Q: What does DFT-r2SCAN give for NaCaTaO$_{4}$ (sodium calcium tantalum oxide) (space group Cmcm, #63)?
A: The energy of formation is -2.95 eV/atom.

Q: What does r2SCAN+U give for CuGa$_{2}$O$_{4}$ (copper gallium oxide) (space group I4$_{1}$/amd, #141)?
A: The energy of formation is -1.74 eV/atom.
In experiments on CuGa2O4 (Fd-3m), the formation enthalpy is -1228 kJ/mol (298 K).

Q: What does DFT-r2SCAN give for MoMn$_{2}$GaN (molybdenum manganese gallium nitride) (space group P4/mmm, #123)?
A: The volume is 12.7 Å³/atom.

Q: What does DFT-r2SCAN give for the Y-Sc compound Y$_{2}$Sc (space group P$\bar{6}$2m, #189)?
A: The energy of formation is 0.04 eV/atom.